First-principles data

DD-RSH-CAM predicts that Mo on Ga's site in Ga7AlAs8 (F-43m) (an ordered alloy, on the 4a site with 4 As neighbours at a mean 2.46 Å) has a shortest Mo–As bond length, q = +1 of 2.45 Å, a displacement of Mo from the lattice site in charge state +1 of 0.07 Å, a shortest Mo–As bond length, q = 0 of 2.48 Å, a displacement of Mo from the lattice site in charge state 0 of 0.07 Å, a shortest Mo–As bond length, q = -1 of 2.42 Å and a displacement of Mo from the lattice site in charge state -1 of 0.02 Å.